DFT results

When an H atom (neighbours Zn at 1.63 Å (which has 3 O), Zn at 1.71 Å (3 O); nearest O at 2.49 and 2.79 Å) at an O vacancy holding one H (charge 0; as H on metal; the missing O was bonded to 5 Zn; nearest metals Zn at 2.0 Å, Zn at 2.2 Å, Zn at 2.2 Å, Zn at 2.4 Å and Zn at 2.5 Å) in amorphous Ga-Zn oxide (Ga:Zn = 1:5) is calculated with HSE06 on r2SCAN geometries (remark: not checked against measurements; a learned potential made the glass; it may ionize in a larger cell; this form is never the stable one in HSE06), the isotropic hyperfine coupling a_iso(¹H) is 41.5 MHz, the smallest-magnitude eigenvalue of the ¹H hyperfine matrix is 38.1 MHz, the principal value of A(¹H) with the second-largest magnitude is 38.4 MHz and the principal value of A(¹H) with the largest magnitude is 48.0 MHz.